{"formula": "Cu2In2TeS3", "sg": "C2, #5", "xc": "DFT (PBEsol)", "mean bond length at the S site for 4-fold coordination [Å]": 2.400, "mean bond length at the Te site for 4-fold coordination [Å]": 2.659}
{"formula": "Mg2Hg4Se5S", "sg": "Cm", "xc": "HSE06 hybrid DFT", "mean bond length at the S site for 4-fold coordination [Å]": 2.522, "mean bond length at the Se site for 4-fold coordination [Å]": 2.644}
{"formula": "MgCd4Se3S2", "sg": "C2", "xc": "HSE06 hybrid DFT", "mean bond length at the S site for 4-fold coordination [Å]": 2.534, "mean bond length at the Se site for 4-fold coordination [Å]": 2.641}
{"formula": "Be2Zn3CdSe2S2Te2", "sg": "P1, #1", "xc": "r2SCAN meta-GGA", "mean bond length at the S site for 4-fold coordination [Å]": 2.325}